Computed values

| Compound | Symmetry | Case | Method | Remark | Result |
|---|---|---|---|---|---|
| orthorhombic Ca2TiPt3Si4 | C222 | palladium-for-platinum substitution (4-fold site), 1 out of 9 | HSE | - | density of states within about 0.4 eV of the Fermi energy 0.370 states/eV per atom |
| monoclinic ordered Sn0.375Ge0.625 | Cm | aluminum-for-tin substitution (site 3 of 3), 1 out of 12 | LDA | - | density of states within about 0.4 eV of the Fermi energy 0.124 states/eV per atom |
| tetragonal Rh3Cu4 | I4/mmm | silver-for-rhodium substitution (next to 8 Cu and 4 Rh), 6.67% Ag doping | SG4 | - | density of states within about 0.4 eV of the Fermi energy 0.929 states/eV per atom |
| hexagonal Fe3Sn | P6_3/mmc | zinc-for-tin substitution, 1 out of 6 | HSE12s | - | density of states within about 0.4 eV of the Fermi energy 0.303 states/eV per atom; spin polarization near E_F -33.86 % |
| tetragonal TaIr | I4_1/amd | titanium-for-tantalum substitution, 1 out of 18 | optB86b-vdW | - | density of states within about 0.4 eV of the Fermi energy 0.605 states/eV per atom |
| cubic BaCaZnIn | F-43m | hafnium-for-calcium substitution, 1 out of 8 | r2SCAN+D3(BJ) | doubtful | density of states within about 0.4 eV of the Fermi energy 0.632 states/eV per atom |
| rhombohedral KTiS2 | R3m | neutral vacancy on the sulfur sublattice (site 2 of 2), 28 atoms per supercell | r²SCAN | - | density of states within about 0.4 eV of the Fermi energy 0.590 states/eV per atom |
| Pd14InSb | P4/mmm | neutral Pd vacancy (site 2 of 5), 32-atom cell | GGA-PBEsol | doubtful: the average over energy may be far from the value at the Fermi level itself, and can even change the other way | density of states within about 0.4 eV of the Fermi energy 1.058 states/eV per atom |
| orthorhombic SrMg5In2 | Immm | tin-for-indium substitution, 1 out of 6 | HISS | - | density of states within about 0.4 eV of the Fermi energy 0.307 states/eV per atom |
| monoclinic Pb2HgSnSe4 | P2/m | - | LDA | - | density of states within about 0.4 eV of the Fermi energy 0.238 states/eV per atom |
| triclinic Ba3Pt4Zn7 | P-1 | - | r²SCAN | - | density of states within about 0.4 eV of the Fermi energy 0.401 states/eV per atom |
| hexagonal Sc2Fe3Ir | P6_3/mmc | - | r²SCAN | doubtful | density of states within about 0.4 eV of the Fermi energy 0.867 states/eV per atom; largest single-site spin moment (m_max) 2.560 μB |
| hexagonal Ca3Mg2Au3 | P6_3/mcm | - | AM05 | - | density of states within about 0.4 eV of the Fermi energy 0.542 states/eV per atom |
| monoclinic ScFe6Ga6 | C2/m | aluminum-for-gallium substitution (site 2 of 3), 1 out of 12 | HSE | - | density of states within about 0.4 eV of the Fermi energy 0.353 states/eV per atom; spin polarization near E_F -17.29 %; M_tot per cell 30.35 μB; largest single-site spin moment (m_max) 2.904 μB |
| trigonal ordered Ta1.75Nb0.25N | P3m1 | - | LDA | - | density of states within about 0.4 eV of the Fermi energy 0.420 states/eV per atom |
| tetragonal CrZn6 | I4/mmm | - | HSE | - | density of states within about 0.4 eV of the Fermi energy 0.271 states/eV per atom; largest single-site spin moment (m_max) 3.385 μB |